DFT results

| Crystal | Case | Theory | Remark | log10 of the unblocked reaction probability per gas-surface encounter at 300 °C (no blocking by the layer) |
|---|---|---|---|---|
| F elimination from adsorbed RuF5 to adsorbed RuF4 on Al-terminated RuAl(100) already carrying 11.2 F/nm² | 1.07 nm² cell | harmonic transition-state theory on optB88-vdW//rev-vdW-DF2 | the same calculation in rev-vdW-DF2 missed its lab check on clean surfaces' barriers; the surface itself rearranges; the layer rearranges into a higher form than its reference, and a lower one may exist; any barrier to entering the layer is left out | 0.0 |